According to r2SCAN+rVV10 shifted to the HSE06 gap, CsK4I5 (Immm) has a zero-frequency electronic refractive index of 1.72, a high-frequency relative permittivity of 2.95, a refractive index at 589 nm of 1.76, a long-wavelength birefringence of 0.003, a birefringence (λ = 589 nm) of 0.003 and an Abbe number of 27.